First-principles data

Formula; Case; Method; Remark; I_IR per cell (in-plane, x + y) [km/mol]
amorphous SiO2 with 4.1 OH per nm²; "band of the Si-O stretch of OH bonded to Si (mixed with the bend of OH bonded to Si; motion of the slab's own bonds; the highest in wavenumber of 3 such; one mode per cell) at the reacting site after the step (O)2Hf(NEtMe)2* + H2O → (O)2Hf(NEtMe)(OH)* + HNEtMe (earlier: Hf(NEtMe)4 binds at O-H and loses NEtMe as HNEtMe, then the grafted group loses NEtMe as HNEtMe to another O-H), 1.5 nm² cell"; PBEsol; "not checked against measurements; one small patch, and a learned potential made the glass; the product may have lower forms; rough, from few k-points"; 1.4